Computed values

clean, distorted cubic TaN(100) surface, surface Ta atom (bonded to 5 N, and to F of the adsorbate; 0.5 Å below the adsorbate-free surface's top heavy atom; one of 2 alike) beside reacted CF2 (split into C (on N and Ta) and 2 × F (on Ta)), surface concentration Γ = 0.65 nm⁻²; RPBE ΔSCF on r2SCAN+rVV10 geometries (remark: its lab check passed, but had no case like this; the thin slab distorts; the surface is metastable, as it has a lower form; the slab is probably too thin, so it may be 0.4 eV off; its calibration, in a metal, may not carry over; other products may be lower); Ta 4f7/2 core-level binding energy relative to E$_F$ (calibrated against one experimental peak) 24.17 eV
clean Ta(110) surface, surface Ta atom (bonded to 10 Ta, and to In of the adsorbate; level with the adsorbate-free surface's top heavy atom; one of 3 alike) beside reacted InMe3 (split into CH3In (on Ta) and 2 × CH3 (on Ta)), surface concentration Γ = 0.81 nm⁻²; RPBE ΔSCF on r2SCAN+rVV10 geometries (remark: its lab check passed, but had no case like this; other products may be lower); Ta 4f7/2 core-level binding energy relative to E$_F$ (calibrated against one experimental peak) 21.83 eV; Ta 4f7/2 binding energy shift relative to the substrate peak 0.27 eV